formula & space group & case & theory & remark & result & measured \\
\hline
A-type Y$_2$O$_3$ & - & temperature: 300 & r²SCAN & - & κ$_L$ along the highest-κ direction at 300 K (r2SCAN, BTE) 5.83 W m⁻¹ K⁻¹; directionally averaged lattice thermal conductivity κ$_l$ at 300 K for a monoisotopic composition (Peierls–Boltzmann equation, r2SCAN) 5.79 W m⁻¹ K⁻¹; r2SCAN BTE 4ph share of heat-carrying phonon scattering at T = 300 K 11.6 %; κ-weighted median phonon MFP (r2SCAN, BTE, 300 K) 11.3 nm; aa component of the lattice thermal conductivity tensor at 300 K (BTE with r2SCAN force constants) 5.83 W m⁻¹ K⁻¹; lattice thermal cond. κ$_{latt}$ ∥ b (T = 300 K, r2SCAN, Boltzmann eq.) 5.83 W m⁻¹ K⁻¹ & Y2O3 (cubic, Ia-3): thermal conductivity = 14 W/(m K) (polycrystal, 300 K) \\
LuFe$_4$B & No. 191 & - & phonons alone in PBEsol, with the spins held in order, at 300 K & - & phonon-limited electron MFP at 300 K 5.8 nm; ρ$_{ph}$(300 K) 31.92 uOhm cm & - \\
La$_4$ThSbTe$_4$ & No. 87 & - & r²SCAN+rVV10 & - & calculated band-gap energy 0.00 eV & - \\
InSe & No. 186 & temperature: 300 & r²SCAN+rVV10 & - & κ$_L$ along the highest-κ direction at 300 K (r2SCAN, BTE) 11.28 W m⁻¹ K⁻¹; directionally averaged lattice thermal conductivity κ$_l$ at 300 K for a monoisotopic composition (Peierls–Boltzmann equation, r2SCAN) 8.04 W m⁻¹ K⁻¹; r2SCAN BTE 4ph share of heat-carrying phonon scattering at T = 300 K 16.3 %; κ-weighted median phonon MFP (r2SCAN, BTE, 300 K) 81.2 nm; aa component of the lattice thermal conductivity tensor at 300 K (BTE with r2SCAN force constants) 11.28 W m⁻¹ K⁻¹; lattice thermal cond. κ$_{latt}$ ∥ b (T = 300 K, r2SCAN, Boltzmann eq.) 11.28 W m⁻¹ K⁻¹ & InSe (γ, R3m): thermal conductivity = 10.42 W/(m K) (in the basal plane) \\
ordered Bi$_2$Te$_{2.5}$Se$_{0.5}$ & No. 12 & - & HSE & without spin-orbit coupling & calculated band-gap energy 0.06 eV & - \\
Fe$_2$AlO$_2$(BO$_3$) & No. 55 & - & Boltzmann equation in r²SCAN+U & - & proportion of κ$_{lat}$ due to intermode phonon tunnelling at 600 K (Boltzmann transport, r²SCAN+U) 19.53 %; average phonon linewidth-to-frequency ratio at 600 K from the Boltzmann transport equation with r2SCAN+U 3.70 % & - \\
Ca$_2$GeO$_4$ & No. 164 & temperature: 900 & HSE & - & lattice thermal conductivity (LTC) along the highest-LTC direction, HSE06-BTE, 900 K 2.39 W m⁻¹ K⁻¹; directionally averaged lattice thermal conductivity κ$_L$ of the isotopically pure crystal at 900 K from the HSE06 phonon BTE 1.65 W m⁻¹ K⁻¹; proportion of heat-carrying phonon scattering due to 4-phonon interactions at 900 K (Peierls-Boltzmann equation, HSE06 hybrid functional) 22.1 %; Λ$_{50}$ at 900 K (phonon BTE, HSE06) 3.4 nm; a-axis lattice thermal conductivity at 900 K (BTE, HSE06) 1.27 W m⁻¹ K⁻¹; HSE06 phonon thermal conductivity in the b direction at 900 K from Boltzmann transport theory 1.27 W m⁻¹ K⁻¹ & - \\
La4Cu3Sb8 & I-42m & (101) surface & r²SCAN & - & surface energy γ 0.73 J m⁻² & - \\
SrSc$_2$Te$_4$ & No. 62 & - & r²SCAN+rVV10 & - & D$_{calc}$ 5.31 g/cm3; formation energy with respect to competing phases -7 meV atom⁻¹; cohesive energy (E$_{coh}$) 4.51 eV per atom & - \\
MgZr$_4$N$_5$ & No. 166 & - & r²SCAN & - & lowest plasma energy E$_p$ over electric-field directions 1.98 eV; intermediate principal plasma energy normalized to the largest 1; flat-surface solar absorptance 28 %; T$_{vis}$ (daylight, 10 nm thick film) 83 %; plasmonic quality factor −ε$_1$/ε$_2$ at 633 nm 4.42; 633 nm reflectivity 89 % & - \\
LiSrLaF$_6$ & No. 143 & - & HSE & - & formation enthalpy -3.93 eV per atom & - \\
δ-Pd$_2$Al$_3$ & - & - & r²SCAN & - & ρ$_{ph}$(300 K) along the best-conducting direction (r2SCAN, SOC-corrected where applicable) 5.69 uOhm cm & - \\